Compound; System; Functional; Remark; Result
amorphous Si2N2O with 1.7 NH2, 3.4 OH and 3.4 NH per nm²; reaction NH2* + H2S → SH* + NH3 (surface group's replacement), 1.18 nm² cell; HSE06-D3(BJ)//r2SCAN+rVV10; "not checked against measurements; its edge-sharing tetrahedra may be unusually reactive; one patch of a glass that a learned potential made"; reaction energy (from the separated reactants to the separated products) -0.08 eV
the reaction SiCl4* → SiCl3* + Cl* on Ni-terminated δ-Ni2Si(100) (axes b < a < c) precovered with 13.4 Si per nm²; 1.05 nm² cell; r2SCAN+rVV10//rev-vdW-DF2; "not checked against measurements; the surface itself rearranges"; reaction energy (each species adsorbed separately) -1.98 eV